DFT results

Q: What does r2SCAN, on the structure from r2SCAN give for CdBF₄ (space group C2/m, #12)?
A: The optical relative permittivity at the r²SCAN level is 2.42.

Q: What does r2SCAN, on the structure from r2SCAN give for CaTa₂O₆ (space group P3̄1m, #162)?
A: The optical relative permittivity at the r²SCAN level is 3.97.

Task: estimate the r2SCAN, on the structure from HSE06 result for KNbO₃ (space group R3̄, #148).
Answer: optical relative permittivity at the r²SCAN level 3.54
Experiment gives KNbO3 (Amm2) an electronic permittivity of 4.5 (single crystal, at 1060 nm, square of refractive index at 1.06 um).

Task: estimate the r2SCAN, on the structure from r2SCAN+rVV10 result for ZB GaAs.
Answer: optical relative permittivity at the r²SCAN level 11.46
In the lab, it shows an electronic permittivity of 10.9 (300 K).